formula	symmetry	system	lab value	theory	remark	result
monoclinic In4Ga2Te3Se3	Cm	-	-	HSE06+D3	-	theoretical E_g 1.0 eV
tetragonal HfTiPdCu	P4mm	-	-	r²SCAN	-	volume 16 Å³/atom
orthorhombic Nb5W3	Cmmm	-	-	rVV10	-	electronic density of states near the Fermi level (within about 0.4 eV) 0.988 states/eV per atom
monoclinic Ba6PdN	C2/m	-	-	PBEsol	-	electronic density of states near the Fermi level (within about 0.4 eV) 1.057 states/eV per atom
rhombohedral Ba2Pd6GaAl(11-20) surface	R-3	t_film = 13.3 Å	-	PBEsol	-	vacuum work function 3.8 eV
monoclinic Mo4S5Se2Te	Pm	2D sheet, 3-layer-thick film	-	HISS	doubtful	ionization potential (IP) 4.6 eV
Nb3S4	P-3m1	sheet, 2 layers	-	vdW-DF3-opt2	-	vacuum work function 5.9 eV
orthorhombic lead(IV) oxide (PbO2)	Pnma	Pt incorporated on the Pb sublattice, 1/8 substitution	-	rVV10	doubtful: it includes the strain energy of another functional's geometry	energy of substitution 1.1 eV
ScAg2Zn	P4mm	(110) surface, 11.7 Å film	-	PBEsol	-	γ_surf 1.1 J m-2
tetragonal Nb2MoGa2(1 0 1) surface	P4/mbm	t_film = 9.3 Å	-	HSE06	doubtful: it includes the strain energy of another functional's geometry	γ_surf 2.5 J m-2
tetragonal SrRuAgP(1 0 0) surface	P4/nmm	t_film = 4.0 Å	-	mBEEF	doubtful: it includes the strain energy of another functional's geometry	γ_surf 1.1 J m-2
EuFe2Si2	I4/mmm	(101) surface, 3.6 Å film	-	r²SCAN	-	vacuum work function 4.9 eV
tetragonal Nb3Si2	P4/mbm	Zn incorporated on the Nb sublattice (6-fold site), 1/18 substitution	-	r²SCAN	-	electronic density of states near the Fermi level (within about 0.4 eV) 0.474 states/eV per atom
trigonal Ru2Cu7Al3	P3m1	neutral Cu vacancy defect (next to 4 Al, 7 Cu and 3 Ru), 36-atom supercell	-	r2SCAN+SOC	-	electronic density of states near the Fermi level (within about 0.4 eV) 0.468 states/eV per atom
monoclinic Sc2Ag2Ti2Se7S	Cm	-	-	r²SCAN	-	E_f -1.3 eV atom⁻¹
hexagonal PtNi2Cu3	P-6m2	-	-	PBEsol	-	lowest Γ-point phonon frequency excluding acoustic modes (imaginary reported as negative) 46.57 1/cm
rhombohedral iridium (Ir)	R-3m	(0001) surface plane, t_film = 13.3 Å	-	HISS	-	electronic density of states near the Fermi level (within about 0.2 eV) 0.716 states/eV per atom
Hg2Zn3Se3Te2	Cm	Mg substituting for Zn (site 1 of 3), 1 in 9	-	PBEsol	-	energy of substitution -0.8 eV
tetragonal ditungsten boride (W2B)	I4/mcm	-	-	HSEsol	-	electronic density of states near the Fermi level (within about 0.4 eV) 0.415 states/eV per atom
tetragonal La2ScGe2	P4/mbm	neutral La self-interstitial, 30-atom supercell	-	vdW-DF3-opt2	-	electronic density of states near the Fermi level (within about 0.4 eV) 0.913 states/eV per atom
hexagonal TaZn3(0001) surface	P6_3/mmc	t_film = 15.5 Å	-	vdW-DF3-opt1	-	vacuum work function 4.5 eV
perovskite YTiO3	Pnma	-	ordered moment = 0.77 μB (powder, for Ti, low temperature, neutron diffraction)	PBEsol	-	electronic density of states near the Fermi level (within about 0.4 eV) 0.392 states/eV per atom; spin polarization around the Fermi energy 63.13 %; largest atomic spin magnetic moment 0.659 μB
hexagonal Zr5Ga3	P6_3/mcm	-	-	HSE12s	-	electronic density of states near the Fermi level (within about 0.4 eV) 0.685 states/eV per atom
tetragonal Zr4PtCu	P4/mmm	-	-	HSE06	-	electronic density of states near the Fermi level (within about 0.4 eV) 0.535 states/eV per atom